Within mBEEF, Mo<sub>8</sub>CP<sub>3</sub> [P422, tetragonal] (remark: doubtful: it includes the strain energy of another functional's geometry) is found to have a formation energy referenced to the I4/mcm phases of Mo<sub>2</sub>P and Mo<sub>2</sub>C of 40.81 meV/atom.